We ran r2SCAN with HSE06 band edges on Cd2SeTe(001) covered by ZrSi2 (remark: this method failed a lab check: a barrier's change between two contacts on one III–V crystal; this method failed a lab check: a barrier's change between two nitrides or other such compounds on Si or Ge) and found that its electron barrier is 0.132 eV and its hole barrier is 0.965 eV.